DFT results

formula & system & theory & remark & E$_a$ from the adsorbed reactant [eV] & transition-state energy relative to the gas-phase reactant [eV] \\
\hline
reaction Ir(MeCp)(chd)* → Ir(MeCp)* + chd* on Ir(111) precovered with 3.7 NH per nm² & 1.61 nm² cell, chd: 1,3-cyclohexadiene & optB88-vdW//rev-vdW-DF2 & the same calculation in rev-vdW-DF2 missed its lab check on clean surfaces' barriers; the layer has a lower arrangement that the search missed; the search may have missed a lower arrangement of the layer; the path may rise further; only an estimate, as no saddle converged & 0.98 & -0.15 \\
the reaction Ru(CH3)Cp(CO)2* → Ru(CH3)(CO)2* + (Cp)* on Ru(0001) precovered with 7.5 NH per nm² & 1.59 nm² cell & r²SCAN+rVV10//rev-vdW-DF2 & the same calculation in rev-vdW-DF2 missed its lab check on clean surfaces' barriers; the layer has a lower arrangement that the search missed; DFT didn't follow the whole path; an earlier saddle may be higher & 1.83 & -0.95 \\